We ran G₀W₀@r2SCAN on CsAu [Pm-3m] (start: r²SCAN) and found that its least direct gap by G0W0 from r2SCAN is 2.84 eV and its excess of the least direct gap over the band gap by G0W0 from r2SCAN is 0.57 eV.
We ran PBEsol, fully quasi-harmonic on rhombohedral InCdRhLi2 [R-3m] and found that its mean linear thermal expansion at 300 K in the full quasi-harmonic approximation by PBEsol is 19.6 10⁻⁶/K.
We ran PBE linear response, mean field on inverse Heusler RhFe2Si (transition: Curie) and found that its mean-field Curie temperature by linear response is 1322 K.
When rutile manganese difluoride [P4_2/mnm] is calculated with GGA-PBE, the magnetic moment is 0.00 μB per atom.
When monoclinic Ca2C3 [P2_1/c] is calculated with HSE06, on r2SCAN's cells, the HSE06 gap's slope with pressure is 1.4 meV per GPa.
When triclinic ordered Sn0.2Ge0.8Te [P1] is calculated with r2SCAN+rVV10, the volume is 28.3 Å³ per atom.
We ran r²SCAN on KRuIrSb2 [P4/nmm] and found that its density is 7.49 g/cm³, its energy above competing phases is 89 meV/atom, its cohesive energy is 4.17 eV/atom and its states at Fermi level is 0.38 per eV per atom.
When monoclinic CuCsSe4 [P2_1] is calculated with r²SCAN, the magnetic moment is 0.00 μB per atom.
We ran r2SCAN+U on MoF4 [Cmmm] and found that its largest atomic moment is 1.23 μB, its magnetisation is 0.00 T and its lead of parallel spins over the best other order is -29.3 meV per magnetic atom.
We ran r²SCAN on hexagonal GaAuMg [P-62m] (no spin) and found that its formation energy is -0.45 eV per atom.
When PaSc [I41/amd] (no spin) is calculated with r²SCAN, the bulk modulus is 70 GPa.
We ran r2SCAN+rVV10 on tetragonal PtTeBr [P4_2/mmc] and found that its magnetic moment is 0.00 μB per atom.